Simulation summary

PBEsol run on (101)-oriented alpha-cristobalite SiO₂ with 4.9 Q3 Si-OH surface sites per nm², band of the C-C stretch of CH3 bonded to C (mixed with the C-C stretch of CH bonded to two C and Ru; the higher in wavenumber of 2 such; one mode per cell) at the reacting site after the step O-H* + Ru(EtCp)(dmpd) → O-Ru(dmpd)* + EtCpH (dmpd = 2,4-dimethylpentadienyl), computational cell 1.6 nm² in area (remark: the product may have lower forms) finished: bond length averaged over the stretching bonds = 1.500 Å